Computed values

Compound	Space group	Theory	Elastic Debye temperature [K]	experiment
AlGaInN3	Cm	PET-OMat-S (machine-learned potential)	573.7	-
SnHf5C6	P-62m	PET-MAD-S 1.6 (machine-learned potential)	424.7	-
ordered YGa0.75Al0.25N2	Pm	PET-MAD-S 1.6+D3(BJ) (machine-learned potential)	353.7	-
ZrLa2BaO6	P2_1/c	DFT-PBEsol	349.4	-
AlInO3	Cm	MACE-MPA-0 (machine-learned potential)	395.2	-
Pd2Pt4Ge3	Amm2	PET-OMat-S (machine-learned potential)	204.4	-
ordered Ta0.5Nb1.5PN	Pm	PET-OMat-S (machine-learned potential)	481.7	-
ZrHfS3O	Amm2	SevenNet-0 (machine-learned potential)	339.6	-
ZrCe3O8	Pm-3m	MACE-MPA-0 (machine-learned potential)	437.7	-
PtAu	P4/mmm	EAM (force field)	181.1	-
WHfO4	Cmmm	DFT-PBEsol	417.2	-
TiSc2SiO7	Cm	DFT-PBEsol	595.4	-
AlGaInScO6	R3	DFT-PBEsol	613.8	-
PbMgSSe	R3m	DFT-PBE	257.6	-
VTiTa2Se8	C2/m	PET-OMat-S (machine-learned potential)	306.6	-
MgSiO3	C2/m	DFT-PBEsol	773.0	MgSiO3 (enstatite, Pbca): Debye temperature 734 K (298 K, from elastic constants)